First-principles data

Within r2SCAN+rVV10, an orthorhombic (Pca2_1) Hf0.5Zr0.5O2(001) ferroelectric capacitor with N-terminated TiN(111) electrodes at zero bias (10 cation planes thick, ordered alloy, rock-salt TiN strained to fit the film, abrupt single-domain model, polarization counted from cubic fluorite) (remark: this method missed its lab check; an electrode reconstructed; includes any change in the interface's bonding) is found to have a change in electron Schottky barrier height on polarization reversal (P away from minus toward the electrode) of -1.65 eV and a screening length λ_eff of -0.104 angstrom. Within PBEsol on r2SCAN+rVV10 geometries, a short-circuited Ru(0001)/Hf0.5Zr0.5O2(111)/Ru(0001) capacitor with a polar Pca2_1 film (6 cation planes thick, ordered alloy, hcp Ru strained to fit the film, abrupt single-domain model, polarization counted from cubic fluorite, with V in place of all the outermost cations and 1/2 O added for each outermost cation at its top interface, at the bottom electrode) (remark: the same calculation in r2SCAN+rVV10 missed its lab check; sensitive to spin; includes any change in the interface's bonding) is found to have a change in electron Schottky barrier height on polarization reversal (P away from minus toward the electrode) of -0.16 eV. a short-circuited W(110)/Hf0.5Zr0.5O2(001)/W(110) capacitor with a polar Pca2_1 film (8 cation planes thick, ordered alloy, bcc W strained to fit the film, abrupt single-domain model, polarization counted from cubic fluorite, with Mg in place of all the outermost cations and 1 O removed for each outermost cation at its top interface, at the top electrode) was studied in RPBE on r2SCAN+rVV10 geometries (remark: the same calculation in r2SCAN+rVV10 missed its lab check; includes any change in the interface's bonding), where its change in electron Schottky barrier height on polarization reversal (P away from minus toward the electrode) equals 0.29 eV.